First-principles data

We ran TASK on r²SCAN geometries on the F-43m ZnTe host with lithium incorporated at 3.12% of the zinc lattice positions (5.6×10²⁰ cm⁻³) (periodic array of neutral dopants, at the undoped r2SCAN+rVV10 lattice, no spin-orbit coupling) (remark: not checked against measurements) and found that its number of mobile holes per impurity atom is 1.
We ran HSE06 on r²SCAN geometries on Be-doped BP (F-43m, 3.12% of B sites substituted, 1.3×10²¹ cm⁻³) (periodic array of neutral dopants, at the undoped r2SCAN lattice, no spin-orbit coupling) (remark: not checked against measurements) and found that its number of mobile holes per impurity atom is 1 and its theoretical E_C − E_V of the undoped host is 1.961 eV.
We ran TASK on r²SCAN geometries on P-4m2 GaAlAs2 with 6.8×10²⁰ Zn atoms/cm³ occupying 6.25% of the Ga positions (ordered alloy, periodic array of neutral dopants, at the undoped r2SCAN lattice, no spin-orbit coupling) (remark: not checked against measurements) and found that its number of mobile holes per impurity atom is 1.
We ran HSE06 on r²SCAN geometries on the F-43m InP host with calcium incorporated at 3.12% of the indium lattice positions (6.1×10²⁰ cm⁻³) (periodic array of neutral dopants, at the undoped r2SCAN+rVV10 lattice, no spin-orbit coupling) (remark: not checked against measurements) and found that its number of mobile holes per impurity atom is 1 and its theoretical E_C − E_V of the undoped host is 1.393 eV.